PW91 predicts that TlInSSe [P4/mmm] has a mean density of states in a window of roughly ±0.2 eV centred on EF of 0.527 states/eV per atom and a Fermi velocity averaged over the Fermi surface of 6.887 10⁵ m/s.
r²SCAN gives TiWN2 [P-6m2] (+2% biaxial strain in the (0001) plane, other dimensions held) (remark: doubtful: the average over energy may be far from the value at the Fermi level itself, and can even change the other way) a mean density of states in a window of roughly ±0.2 eV centred on EF of 0.428 states/eV per atom.
r²SCAN predicts that monoclinic Mn3Ga [P2_1/m] (remark: doubtful: the run may have ended in a false, metastable or unconverged electronic or spin state) has a mean density of states in a window of roughly ±0.2 eV centred on EF of 0.718 states/eV per atom and a largest atomic spin magnetic moment of 3.344 Bohr magnetons. As measured, Mn3Ga (D0_22, I4/mmm) has an ordered moment of 3.29 μB (for Mn, 2b site, total magnitude, tilted 21 deg from c-axis, neutron diffraction).
GGA-PBEsol gives cubic W3GaC [Pm-3m] (at the lattice parameters of Mn3GaC) a mean density of states in a window of roughly ±0.2 eV centred on EF of 0.450 states/eV per atom, an intraband plasma frequency ωp (isotropic average) of 6.178 eV and a product of resistivity and electron mean free path, averaged over directions of 8.172 10⁻¹⁶ Ω m².
rVV10 predicts that hexagonal LaRu3Si2 [P6/mmm] has a mean density of states in a window of roughly ±0.2 eV centred on EF of 0.928 states/eV per atom.
GGA-PBE predicts that Nb2WMo [Pmm2] (at 12 GPa) has a mean density of states in a window of roughly ±0.2 eV centred on EF of 0.570 states/eV per atom.
LAK predicts that TiRu3CN3 [P3m1] has a mean density of states in a window of roughly ±0.2 eV centred on EF of 0.513 states/eV per atom.
GGA-PBE gives TaMoN2 [P-6m2] a mean density of states in a window of roughly ±0.2 eV centred on EF of 0.468 states/eV per atom and a Fermi velocity averaged over the Fermi surface of 4.631 10⁵ m/s.
MS2 predicts that tetragonal WSi2 [I4/mmm] has a mean density of states in a window of roughly ±0.2 eV centred on EF of 0.080 states/eV per atom.
GGA-PBE predicts that monoclinic ZrTi2NiSi4 [Pm] has a mean density of states in a window of roughly ±0.2 eV centred on EF of 0.574 states/eV per atom.
GGA-PBE predicts that TaNb3N4 [R-3m] (at 2 GPa) has a mean density of states in a window of roughly ±0.2 eV centred on EF of 0.454 states/eV per atom.
GGA-PBE gives hexagonal TiW2CN2 [P-6m2] a mean density of states in a window of roughly ±0.2 eV centred on EF of 0.248 states/eV per atom.
GGA-PBE predicts that MoSi2-type AlAu2 has a mean density of states in a window of roughly ±0.2 eV centred on EF of 0.239 states/eV per atom and a Fermi velocity averaged over the Fermi surface of 11.63 10⁵ m/s.
r²SCAN gives tetragonal Nb2Ru3Co3 [P-4m2] (+1% [100] uniaxial strain) a mean density of states in a window of roughly ±0.2 eV centred on EF of 0.989 states/eV per atom, an E(ε) − E(0) of 0.696 meV/atom and a σ (uniaxial, tension positive) of 1.946 GPa.
GGA-PBE gives a sheet of TiMoTe4 a mean density of states in a window of roughly ±0.2 eV centred on EF of 0.725 states/eV per atom.
LDA gives tetragonal FeSe [P4/nmm] (at the lattice parameters of FeS) a mean density of states in a window of roughly ±0.2 eV centred on EF of 0.773 states/eV per atom and a Fermi velocity averaged over the Fermi surface of 2.644 10⁵ m/s.
GGA-PBE predicts that monoclinic Ga2AlInAsBi3 [Cm] (remark: doubtful) has a mean density of states in a window of roughly ±0.2 eV centred on EF of 0.069 states/eV per atom.
LDA gives hexagonal ZrVS4 [P-6m2] (+1% (0001) biaxial strain, out-of-plane dimension fixed) a mean density of states in a window of roughly ±0.2 eV centred on EF of 0.481 states/eV per atom, a spin polarization P close to the Fermi level of -45.40 % and a largest atomic spin magnetic moment of 0.513 Bohr magnetons.
revPBE predicts that tetragonal HfAu2 [I4/mmm] has a mean density of states in a window of roughly ±0.2 eV centred on EF of 0.476 states/eV per atom and a Fermi velocity averaged over the Fermi surface of 2.932 10⁵ m/s.
GGA-PBE gives Zr2CrB2 [P4/mbm] (remark: not the ground state) a mean density of states in a window of roughly ±0.2 eV centred on EF of 0.733 states/eV per atom, a spin polarization P close to the Fermi level of -47.34 % and a largest atomic spin magnetic moment of 0.975 Bohr magnetons.
GGA-PBEsol gives tetragonal NbSF2 [P4/mmm] (under biaxial strain of -3% in the (001) plane) a mean density of states in a window of roughly ±0.2 eV centred on EF of 0.401 states/eV per atom, a Fermi velocity averaged over the Fermi surface of 5.577 10⁵ m/s, an E(ε) − E(0) of 34.32 meV/atom and an average in-plane stress (σxx + σyy)/2 (tensile > 0) of -9.996 GPa.
PBE+SOC predicts that hexagonal MgZr [P-6m2] has a mean density of states in a window of roughly ±0.2 eV centred on EF of 0.653 states/eV per atom.
GGA-PBE gives MoN [P-6m2] (on the lattice of TaN) a mean density of states in a window of roughly ±0.2 eV centred on EF of 0.613 states/eV per atom and a Fermi velocity averaged over the Fermi surface of 5.633 10⁵ m/s.
r²SCAN gives BiGaN2 [R-3m] a mean density of states in a window of roughly ±0.2 eV centred on EF of 0.060 states/eV per atom.